DFT results

compound	space group	case	theory	remark	result
a-Al2O3 (7.2 OH/nm²)	-	reaction O-H* + MoO2Cl2 → O-MoO2Cl* + HCl at a full inhibitor layer of tris(dimethylamino)(methyl)silane (bound by SiMe(NMe2)3 + H* → SiC5H15N2* + C2H7N; 1.8 per nm²), 1.11 nm² cell	rev-vdW-DF2//r2SCAN+rVV10	not checked against measurements; one patch of a glass that a learned potential made; other bonds change too; the slab has a lower form	ETS relative to the separated reactants 0.13 eV; surface reaction barrier starting from the adsorbed state 1.17 eV; reaction energy with the products still adsorbed, referenced to the separated reactants -0.26 eV; reaction energy between isolated reactants and isolated products 0.00 eV
one Ga atom on a free-standing trigonal-prismatic (1H) WS2 monolayer lacking one S atom in the upper face and the S atom directly beneath it	-	-	rev-vdW-DF2 on r2SCAN+rVV10 geometries	the same calculation in r2SCAN+rVV10 missed its lab check	binding energy at the most stable site, relative to the free atom (positive = bound) 2.15 eV; transition-state energy for penetration relative to the free atom 1.73 eV; lowest-energy-site energy with respect to an adatom on the pristine monolayer -1.26 eV; energy relative to an adatom on the pristine sheet at the transition state for passing through 2.62 eV
amorphous phase of InGaZnO4 (270 K/ps quench)	-	O atom (bonded to 1 In and 2 Ga at 1.78 to 2.11 Å), defect-free, quenched sample 5	HSE06 on r2SCAN geometries	such values missed their lab check; a learned potential made the glass	C_Q(¹⁷O) 5.45 MHz
gas-phase reaction Al(CH3CH(CH2)CH3)2(CH3) → Al(CH3CH(CH2)CH3)2 + CH3	-	-	r2SCAN+rVV10//PBE0-D3(BJ)	not checked against measurements	heat of reaction, ΔH, at 298 K 321.3 kJ/mol
surface reaction RuF5(ads) + AlCl3(ads) → AlCl3F(ads) + RuF4(ads) on Al-terminated RuAl(100)	-	-	rev-vdW-DF2	-	Ru-F bond length in the transition state (breaking bond) 2.77 Å; F-Al bond length in the transition state (forming bond) 4.08 Å; imaginary frequency of the transition state (magnitude, rigid slab) 191 cm-1; net QTAIM charge on the adsorbate in the transition state -3.76 e; ZPE(TS) − ZPE(reactant state) -0.04 eV
(111)B-oriented GaAs with a clean 2×2 surface	-	neutral Sb atom on As's site, 1.66 nm² cell	rev-vdW-DF2//r2SCAN+rVV10	r2SCAN+rVV10 missed its lab check	segregation energy from the fifth atomic layer to an adatom's place (negative if favourable) -0.62 eV; segregation energy from the fifth atomic layer to the top atomic layer (a site that bears an adatom) (negative if favourable) -0.13 eV; segregation energy from the fifth atomic layer to the top atomic layer (a threefold site) (negative if favourable) -0.25 eV; third-atomic-layer segregation energy referenced to the fifth atomic layer (negative if exothermic) -0.03 eV
D022 Al3Ti(112) under a thin melt-quenched Al2O3 layer	-	layer of 50 atoms per nm², mean of 2 samples, 110 Å² surface cell	r2SCAN	not checked against measurements; a learned potential made the layer	share of surface-reflected electrons that conserve k∥ 0.42; fraction of electron reflection that is interband 0.35
a-SiO2 (4.1 OH/nm²)	-	reaction O-H* + Ru(EtCp)2 → O-Ru(EtCp)* + EtCpH (Ru(EtCp)2 = bis(ethylcyclopentadienyl)ruthenium) at a full inhibitor layer of methanesulfonic acid (bound by MeSO3H + OH* → CH3SO3* + H2O; 3.4 per nm²), 1.45 nm² cell, gas at 10 Pa	transition-state theory on optB88-vdW//r2SCAN+rVV10	not checked against measurements; a spectator ligand has slipped on or left its metal; one patch of a glass that a learned potential made; the slab has a lower form; with estimated vibrations	Arrhenius activation energy Ea with the adsorbed state as initial state, T = 250 °C 3.28 eV; log10 of the forward rate constant from the adsorbed state (s⁻¹) at 250 °C -20.6; log10 of the reaction probability per impingement at T = 250 °C -31.1
diamond cubic Si	Fd-3m	Zn on Si's site next to interstitial F, charge 0, spin 1/2, about Cs symmetry, nucleus: Si with 4 Si at 2.36 Å, 3.7 Å from the atom with the most spin, mean of 2 alike	HSE06	-	site spin magnetisation (Voronoi-cell integration) 0.027 electrons; s-orbital spin population in the atom's PAW sphere 0.002 electrons; PAW-sphere p spin population of the atom 0.011 electrons; d-orbital spin population in the atom's PAW sphere 0.001 electrons
amorphous Ga2O3	-	Ga atom (bonded to 5 O; 3.96 Å from the defect) at an O vacancy (charge +2; the missing O was bonded to 3 Ga; nearest metals Ga at 2.3 Å, Ga at 2.4 Å, Ga at 2.7 Å, Ga at 3.0 Å and Ga at 3.3 Å)	LAK on r2SCAN geometries	such values missed their lab check; a learned potential made the glass	⁷¹Ga quadrupolar coupling constant C_Q -21.6 MHz
Al atom dissolved interstitially in amorphous Na2Si2O5	-	charge 0, mean over cells' lowest sites	DD-PBE0 on r2SCAN geometries	not checked against measurements; a learned potential made the glass; charge or spin leaves the guest in some cells	E_sol vs. isolated Al atom -2.74 eV
RhF4/RhAl(110) with mixed Al/Rh termination	-	-	rev-vdW-DF2	-	shortest Rh_ads–Rh_surf distance 2.51 Å; closest F(ads)–Al(surf) contact 1.84 Å; longest intra-adsorbate Rh-F bond length 2.08 Å
the reaction SiIN(C(CH3)(NCH(CH3)2))(CH(CH3)2)* → SiN(C(CH3)(NCH(CH3)2))(CH(CH3)2)* + I* on Ni/Si-terminated NiSi(111)	-	-	rev-vdW-DF2	the saddle has no imaginary mode on a rigid slab	Si-I bond length in the transition state (breaking bond) 2.80 Å; net QTAIM charge on the adsorbate in the transition state -0.44 e; ZPE(TS) − ZPE(reactant state) 0.03 eV
zinc blende Si0.5Ge0.5	-	Cu substituting for Si (CuSi), an ordered alloy, charge -2, spin 1/2, about Cs symmetry	HSE06	-	combined contribution of all copper atoms to the net spin magnetisation 0.21 electrons; combined contribution of all germanium atoms to the net spin magnetisation 0.51 electrons; combined contribution of all silicon atoms to the net spin magnetisation 0.28 electrons
scission of surface-bound CH3C(C)CHC(C)CH3 into surface-bound CH3C(C)CH and CH3CC on Ru(0001) predosed with N to 3.9 atoms/nm²	-	1.02 nm² cell	RPBE//rev-vdW-DF2	the layer rearranges into a higher form than its reference, and a lower one may exist; the search may have missed a lower arrangement of the layer	forward activation barrier from the adsorbed reactant 1.47 eV; reverse activation energy relative to the separately adsorbed products 0.76 eV; ΔEa,app (covered − clean), with gas-phase reference states 1.05 eV
gaseous C2Cl4	-	name: tetrachloroethylene	r2SCAN-D4//ωB97X-D3(BJ)	this method's mean absolute error is over its lab check's limit	vertical ionization energy 9.06 eV; adiabatic electron affinity 0.84 eV
gas-phase dissociative ionization e⁻ + CuCl(NCMe) → Cu(NCMe)⁺ + Cl + 2 e⁻	-	NCMe: acetonitrile	B2GP-PLYP-D3(BJ)//ωB97X-D3(BJ)	not checked against measurements	0 K thermochemical threshold energy 10.62 eV
gaseous ReO3Cl⁺	-	doublet, cation of: chlorotrioxorhenium	ωB97X-D3(BJ)	-	vibrational zero-point energy 0.283 eV; min. harmonic vib. freq. 174 cm-1; maximum harmonic vibrational wavenumber 1124 cm-1
β-Si3N4(0001) with 6.0 NH2/nm² and 6.0 NH/nm²	-	band of the antisymmetric C-H stretch of CH3 bonded to Si (2 modes per cell) at the reacting site after the step N-H* + SiMe2(NMe2)2 → N-SiMe(NMe2)2* + CH4, 1.5 nm² cell	r2SCAN+rVV10	not checked against measurements; the product may have lower forms	out-of-plane IR intensity per cell 7.5 km/mol
β-SiC	-	Ti substituting for C (TiC), charge +2, Ti relaxed off the site, like an interstitial beside a vacancy	HSE06 (partly with r2SCAN force constants) + T-matrix	not checked against measurements; the defect's scattering is probably a little low; a weak resonance can come from the cell's size; from a small supercell, whose images affect the defect strongly	resonance frequency for phonon scattering 5.5 THz
reaction TaCp(CO)4(g) + 2/3 Si3H8(g) → TaSi2(s) + 5/2 C2H4(g) + 4 CO(g) + 1/6 H2(g)	-	-	RPBE//rev-vdW-DF2	this method missed its lab check, putting depositions too far uphill	electronic reaction energy ΔEr 1.45 eV; reaction free energy at 200 °C with each gas at 1 bar -1.88 eV; reaction free energy at 300 °C with each gas at 1 bar -2.58 eV; reaction free energy at 400 °C with each gas at 1 bar -3.26 eV
Ni	Fm-3m	interstitial N, ferromagnetic, most stable site, N next to 6 Ni	RPBE	-	minimum N-Ni distance 1.86 Å; distance between the N atom and the closest Ni site of the perfect lattice 1.78 Å
baddeleyite (ZrO2)	-	N substituting for O (NO), threefold O site, charge -1	r2SCAN	-	distance between N and its nearest O neighbour 2.62 Å; bond-stretching force constant k between N and its nearest O neighbor 4.8 eV/Å²; interatomic distance r_N–O (2nd nearest O) 2.63 Å; N–O stretching force constant for the 2nd nearest O atom 4.7 eV/Å²
SiI3N(CH3)2(ads) on Si-terminated WSi2(112), tetragonal phase	-	-	detailed balance with unit sticking on optB88-vdW//rev-vdW-DF2	the same calculation in rev-vdW-DF2 missed its lab check on binding energies	log10 of the rate constant for desorption in s⁻¹ at 200 °C 6.2; log10 of the rate constant for desorption in s⁻¹ at 300 °C 8.4; log10 of the rate constant for desorption in s⁻¹ at 400 °C 9.9